Crystal; Symmetry; System; Theory; Remark; Result
CaScAu2Ga2; P-3m1; -; vdW-DF3-opt1; -; density of states within about 0.2 eV of the Fermi level 0.411 states/eV per atom
Zn3Ga5; R-3m; -; HSE06; -; density of states within about 0.2 eV of the Fermi level 0.242 states/eV per atom
Ru2Si3; I4/mmm; on the lattice of Ru2Al3; rev-vdW-DF2; -; density of states within about 0.2 eV of the Fermi level 0.912 states/eV per atom
In3NAsSb; P3m1; +1% uniaxial strain along [1-100]; MS2; -; density of states within about 0.2 eV of the Fermi level 0.165 states/eV per atom
NbIr3; P63/mmc; -; HSE06; doubtful; density of states within about 0.2 eV of the Fermi level 0.268 states/eV per atom
TiCuZn; P4mm; -; SOGGA; -; density of states within about 0.2 eV of the Fermi level 0.895 states/eV per atom
TaNbCu3Al3; P4mm; -; BEEF-vdW; -; density of states within about 0.2 eV of the Fermi level 0.536 states/eV per atom
MnFeB2; Amm2; -; PBEsol; -; "density of states within about 0.2 eV of the Fermi level 0.561 states/eV per atom; mean Fermi velocity 2.919 10⁵ m/s; spin polarisation near the Fermi level -30.18 %; largest spin moment on one atom 1.594 μB"
Ti2MoAlN2; Imm2; -; HSE06; -; "density of states within about 0.2 eV of the Fermi level 0.387 states/eV per atom; shear modulus (Hill average) 86.16 GPa; Young's modulus (Hill average) 227.2 GPa; Poisson's ratio (Hill average) 0.318; longitudinal speed of sound in a polycrystal 7.502 km/s; transverse speed of sound in a polycrystal 3.873 km/s"
MgAuP; P4/nmm; -; HSE06; -; density of states within about 0.2 eV of the Fermi level 0.028 states/eV per atom
Zr3Pb; P6_3/mmc; -; r2SCAN; -; density of states within about 0.2 eV of the Fermi level 0.828 states/eV per atom
WP2; C2/m; +5.4% shear strain between [100] and [010]; LDA; -; density of states within about 0.2 eV of the Fermi level 0.286 states/eV per atom
Y3Ru2In; P4/mmm; +2% biaxial strain in the (110) plane, other dimensions held; PBEsol; -; "density of states within about 0.2 eV of the Fermi level 0.544 states/eV per atom; energy relative to the unstrained cell 9.867 meV/atom; mean in-plane stress, positive in tension 3.535 GPa"
ZrW2Si2; P4/mbm; on the lattice of ZrTa2Si2; vdW-DF-cx; -; density of states within about 0.2 eV of the Fermi level 0.659 states/eV per atom
Ti2CrMn2Fe; C2/m; on the lattice of Zr2CrMn2Fe; EV93; doubtful; "density of states within about 0.2 eV of the Fermi level 0.998 states/eV per atom; spin polarisation near the Fermi level 10.38 %; largest spin moment on one atom 2.767 μB"
BaInSi2Ge; Imm2; on the lattice of BaInGa2Ge; optB88-vdW; -; density of states within about 0.2 eV of the Fermi level 0.473 states/eV per atom
LuCoIrGe2; I-4m2; -1.5% biaxial strain in the (001) plane; LDA; -; density of states within about 0.2 eV of the Fermi level 0.421 states/eV per atom
Hf2Sn; I4/mmm; -; HSE06; -; "density of states within about 0.2 eV of the Fermi level 0.295 states/eV per atom; mean Fermi velocity 4.558 10⁵ m/s"
ZrTiRh; P4/nmm; -; r2SCAN-L; -; density of states within about 0.2 eV of the Fermi level 0.700 states/eV per atom
Zr6PtPd; Pm-3; -; PBEsol; -; "density of states within about 0.2 eV of the Fermi level 1.180 states/eV per atom; shear modulus (Hill average) 29.92 GPa; Young's modulus (Hill average) 83.57 GPa; elastic constant C11 216.1 GPa; elastic constant C12 93.72 GPa; elastic constant C44 17.71 GPa"
GaBNSb; P3m1; +2.4% biaxial strain in the (0001) plane; LDA; -; "density of states within about 0.2 eV of the Fermi level 0.134 states/eV per atom; energy relative to the unstrained cell 14.64 meV/atom; mean in-plane stress, positive in tension 6.472 GPa"
Nb6InSn; Pm-3; +1% uniaxial strain along [001]; HSE06; -; density of states within about 0.2 eV of the Fermi level 1.128 states/eV per atom
Y2PtAl; Amm2; -; AM05; -; "density of states within about 0.2 eV of the Fermi level 0.932 states/eV per atom; mean Fermi velocity 2.374 10⁵ m/s"
Ti4AuAg; P4/mmm; -; r2SCAN; -; density of states within about 0.2 eV of the Fermi level 0.491 states/eV per atom
CrLi8; I4/mmm; on the lattice of CrAu8; HSE06; -; "density of states within about 0.2 eV of the Fermi level 0.265 states/eV per atom; spin polarisation near the Fermi level -14.06 %; largest spin moment on one atom 4.452 μB"
Au3Zn; I4/mmm; -; r2SCAN+SOC; -; "density of states within about 0.2 eV of the Fermi level 0.300 states/eV per atom; mean Fermi velocity 11.29 10⁵ m/s"
ordered TiPdNiIn0.5Al0.5; P-4m2; on the lattice of Ti2Pd2Au2InAl; r2SCAN; -; density of states within about 0.2 eV of the Fermi level 0.836 states/eV per atom
Hf4IrAu; P4/mmm; -; PBEsol; -; density of states within about 0.2 eV of the Fermi level 0.504 states/eV per atom
MgPt2Zn2Ga2; R-3m; -; TM; -; density of states within about 0.2 eV of the Fermi level 0.233 states/eV per atom
LuOsSi3; I4mm; on the lattice of LaOsSi3; optPBE-vdW; -; density of states within about 0.2 eV of the Fermi level 0.374 states/eV per atom
WCo2Ni; I4/mmm; -; HSE06; -; "density of states within about 0.2 eV of the Fermi level 0.518 states/eV per atom; mean Fermi velocity 4.624 10⁵ m/s"
CaPdNiP2; I-4m2; +1.2% uniaxial strain along [001]; r2SCAN; -; "density of states within about 0.2 eV of the Fermi level 0.428 states/eV per atom; energy relative to the unstrained cell 1.237 meV/atom; uniaxial stress, positive in tension 1.997 GPa"